{"compound": "α-cristobalite SiO2 (101) bearing 2.4 Me3SiO groups/nm² and 2.4 OH/nm²", "system": "reaction O-H* + ZnEt2 → O-ZnEt* + C2H6 (first ligand exchange), computational cell spanning 1.63 nm^2", "method": "transition-state theory on HSE06-D3(BJ)//r²SCAN+rVV10 with a ωB97M-V cluster correction", "remark": "r2SCAN+rVV10 missed its lab check on barriers", "lg(r/s⁻¹) per vacant site for reaction from the gas phase at 100 °C and 1 Torr": -4.4, "lg(r/s⁻¹) per vacant site for reaction from the gas phase at 200 °C and 1 Torr": -3.6, "lg(r/s⁻¹) per vacant site for reaction from the gas phase at 300 °C and 1 Torr": -3.1, "lg(r/s⁻¹) per vacant site for reaction from the gas phase at 400 °C and 1 Torr": -2.7, "log10(k/s⁻¹) from the adsorbed state at 100 °C": -0.4, "log10(k/s⁻¹) from the adsorbed state at 200 °C": 2.2}